DFT results

According to r2SCAN+D3(BJ)+SOC, orthorhombic intermetallic Ta3Ru (Immm) has an electronic DOS in a window of about ±0.2 eV centered on the Fermi energy of 0.481 states/eV per atom and a mean carrier speed at the Fermi energy of 5.188 10⁵ m/s.